Calculated properties

Within HSE, Hf on Al's site next to Mg on Al's site in α-Al2O3 (R-3c) (charge +1, spin 1/2, about C1 symmetry, nucleus: O with 3 Al at 1.86 to 1.95 Å and 1 Mg at 2.10 Å, 2.71 Å from the atom with the most spin) is found to have an isotropic hyperfine interaction with the oxygen-17 nucleus of -2.88 MHz, a uniaxial hyperfine constant b of the oxygen-17 nucleus (A∥ = a + 2b) of -4.00 MHz, an oxygen-17 quadrupole coupling constant (QCC) of 2.95 MHz, an electric field gradient asymmetry parameter of 0.18, a Voronoi spin population of the atom of 0.021 electrons and a s contribution to the site's PAW-sphere spin magnetisation of 0.001 electrons.

The H interstitial neighboring W at the Hf position in monoclinic hafnia (No. 14) (charge -1, spin 1, about C1 symmetry, nucleus: O with 2 Hf at 2.04 to 2.06 Å and 1 W at 2.18 Å, 2.18 Å from the atom with the most spin) was studied in DD-PBE0 on HSE06 geometries, where its isotropic hyperfine interaction with the oxygen-17 nucleus equals -3.20 MHz, its uniaxial hyperfine constant b of the oxygen-17 nucleus (A∥ = a + 2b) equals -1.38 MHz and its Voronoi spin population of the atom equals 0.032 electrons.

Zr at the Si position neighboring Hf at the Si position in α-quartz silica (No. 154) (charge -1, spin 1/2, about C1 symmetry, nucleus: O with 1 Si at 1.58 Å and 1 Hf at 1.95 Å, 3.7 Å from the atom with the most spin) was studied in PBEsol on HSE06 geometries (remark: a lower, rearranged state exists), where its isotropic hyperfine interaction with the oxygen-17 nucleus equals -27.5 MHz, its uniaxial hyperfine constant b of the oxygen-17 nucleus (A∥ = a + 2b) equals -2.56 MHz, its oxygen-17 quadrupole coupling constant (QCC) equals -2.83 MHz and its Voronoi spin population of the atom equals 0.061 electrons.

Within r²SCAN on HSE06 geometries, Ga at the Zr position neighboring F at the O position in baddeleyite (zirconium dioxide) (charge -1, spin 1/2, on the O site with 3 Zr at a mean 2.09 Å, about C1 symmetry, nucleus: O with 2 Zr at 2.03 to 2.06 Å and 1 Ga at 2.07 Å, 2.07 Å from the atom with the most spin) (remark: this charge is never the stable one; in a test radical the isotropic part was over 25% off the all-electron value) is found to have an isotropic hyperfine interaction with the oxygen-17 nucleus of -36.1 MHz and a uniaxial hyperfine constant b of the oxygen-17 nucleus (A∥ = a + 2b) of -5.55 MHz.

Ta at the Hf position neighboring Al at the Zr position in HZO (No. 7) (polar orthorhombic phase, Hf and Zr in alternate (001) planes, charge -1, spin 1/2, about C1 symmetry, nucleus: O with 2 Zr at 2.03 to 2.17 Å and 1 Hf at 2.11 Å, 3.58 Å from the atom with the most spin) was studied in PBEsol on HSE06 geometries, where its isotropic hyperfine interaction with the oxygen-17 nucleus equals -6.68 MHz, its uniaxial hyperfine constant b of the oxygen-17 nucleus (A∥ = a + 2b) equals -0.92 MHz, its oxygen-17 quadrupole coupling constant (QCC) equals 1.25 MHz and its Voronoi spin population of the atom equals 0.012 electrons.